At the GGA-PBE level, In2Sc5N7 in C2/m shows a formation energy per atom of -1.46 eV per atom.

At the DFT-LDA level, a two-dimensional (2D) nanosheet of orthorhombic TiMoTe₄ in Pmn2₁ (layer number N = 1) (remark: doubtful: it includes the strain energy of another functional's geometry) shows a formation energy per atom of -0.33 eV per atom.

At the optB88-vdW level, monoclinic InGa₃Se₄ in Cm (remark: doubtful: it includes the strain energy of another functional's geometry) shows a formation energy per atom of -0.54 eV per atom.

According to PET-OMAD-S (machine-learned potential), orthorhombic Nb₆AsP₅ in Imm2 has a formation energy per atom of -1.04 eV per atom.